Simulation summary

PBE0-D3(BJ)//ωB97X-D3(BJ) predicts that the gas-phase dissociative ionization e⁻ + AlMe2(NH3) → AlMe(NH3)⁺ + CH3 + 2 e⁻ (remark: not checked against measurements) has a thermochemical threshold at 0 K of 8.51 eV.
PBE0-D3(BJ)//ωB97X-D3(BJ) gives the gas-phase dissociative ionization e⁻ + IrCl3(NH2) → IrCl3⁺ + NH2 + 2 e⁻ (remark: not checked against measurements; a ground state's spin is unsure) a thermochemical threshold at 0 K of 11.97 eV.
HSE06 on r2SCAN geometries predicts that a Zn atom (bonded to 3 O; to 4 O without the defect; 3.90 Å from the defect) at an O vacancy holding two H (charge 0; as two H on metals; the missing O was bonded to 2 Ga and 1 Zn; nearest metals Ga at 1.7 Å, Zn at 1.9 Å, Ga at 2.9 Å, Zn at 3.4 Å and Zn at 3.6 Å) in amorphous oxide of Ga and Zn in the atomic ratio 1:5 (remark: such values missed their lab check; a learned potential made the glass; includes a lasting rearrangement of the glass) has a ⁶⁷Zn NQCC (C_Q) of 48.6 MHz.
B2GP-PLYP-D3(BJ)//ωB97X-D3(BJ) predicts that the gas-phase dissociative electron attachment e⁻ + SnCl3(OEt) → SnCl2(OEt) + Cl⁻ (remark: not checked against measurements) has a thermochemical threshold at 0 K of 0.02 eV.
DFT-r2SCAN gives an O atom (bonded to 3 In and 1 Zn; 3.43 Å from the defect) at an O vacancy (charge 0; the missing O was bonded to 3 In and 1 Zn; nearest metals Zn at 1.5 Å, In at 2.0 Å, In at 2.4 Å, In at 2.7 Å and In at 3.4 Å) in amorphous multicomponent oxide with In, Ga and Zn cations in a mole ratio of 3:1:2 (remark: not checked against measurements; a learned potential made the glass; includes a lasting rearrangement of the glass; with the core hole its sign may differ) an initial-state ΔBE(O 1s) vs. the O mean in the defect-free film of 0.21 eV and an initial-state ΔBE(O 1s) vs. the same atom without the defect of 0.18 eV.
rev-vdW-DF2 gives Li_ad on free-standing ML InSe (remark: depends on the cell's size; not checked against measurements) a binding energy of the free neutral atom to the sheet (positive if bound) of 2.13 eV.
DFT-HSE06 gives a Ti_Hf center in hafnium oxide (space group Pca2₁) a Ti–O nearest-neighbour bond length for charge -2 of 2.14 Å and a Ti off-site displacement, q = -2 of 0.06 Å.
HSE06 on r2SCAN+rVV10 geometries gives rutile-structured TiO₂ with 2 aluminum substituted for titanium and 1 missing oxygen atom per 16 formula units ((101) film with in-plane lattice fixed to IrO₂, most favorable arrangement found, space group Cm, No. 8) (remark: not checked against measurements; the rutile cell can't hold a distortion that may lower it; functionals give different space groups; for one orientation of the dopants) a computed VBM–CBM gap of 3.55 eV.
ωB97M-V/C-PCM//B3LYP-D4 gives aqueous-phase Si–O bond scission in the SiO₂ model cluster SiF₃-OSiH₃ by H2O with the assistance of ethylenediamine (EDA) (with 3 extra explicit water molecules and 1 M etchant, via an associative route) (remark: this method missed its lab check; the change with temperature is unreliable; another path, with a much lower barrier, may be taken instead) a log10 of the Eyring rate constant per bond (s⁻¹) at 80 °C and 1 M etchant of 6.2.
DFT-HSE06 gives N on O's site in amorphous In-Zn oxide (In:Zn = 5:1) (at an O site originally bonded to In at 2.06 Å, In at 2.13 Å, In at 2.24 Å, Fermi level at the conduction band minimum, against ½N2 and ½O2) (remark: a learned potential made the glass; not checked against measurements, and a related check on crystals missed; one site in one model) an E^f (q = -1) of 4.55 eV.
LAK predicts that shandite-type Pd₃Pb₂Se₂ (r2SCAN lattice parameters and atomic positions) has a (ρ₀λ)_a, constant mean free path of 48.2 ×10⁻¹⁶ Ω m², a (ρ₀λ)_c, constant mean free path of 42.9 ×10⁻¹⁶ Ω m² and a ρλ (constant λ, from direction-averaged σ) of 46.3 ×10⁻¹⁶ Ω m².
DFT-r2SCAN predicts that a nearest-neighbor Nᵢ–Nᵢ pair in 4H-silicon carbide (4H polytype, charge -2, Cs symmetry, atom: one of the defect's two N, with 1 C and 2 Si as neighbours) (remark: further local modes may be missing) has a largest eigenvalue of the on-site force-constant matrix (all other atoms held fixed) of 61.3 eV/Å², an on-site IFC (intermediate axis, other atoms fixed) of 31.9 eV/Å² and a smallest eigenvalue of the on-site force-constant matrix with all other atoms held fixed of 5.19 eV/Å².